{"formula": "ordered Cd0.8Zn0.2Se", "sg": "R3m, No. 160", "case": "vacant zinc site", "xc": "r2SCAN+rVV10 with HSE06 band edges", "unpaired electrons (charge +2)": 0.00, "unpaired electrons (charge 0)": 0.00, "unpaired electrons (charge -1)": 1, "unpaired electrons (charge -2)": 0.00}
{"formula": "K2UO4 (potassium uranate)", "sg": "I4/mmm, No. 139", "case": "interstitial uranium", "xc": "r2SCAN with HSE06 band edges", "remark": "further charges may be stable", "unpaired electrons (charge +6)": 0.00, "unpaired electrons (charge +5)": 1, "unpaired electrons (charge +4)": 2, "unpaired electrons (charge +3)": 3, "unpaired electrons (charge +2)": 2, "unpaired electrons (charge 0)": 6}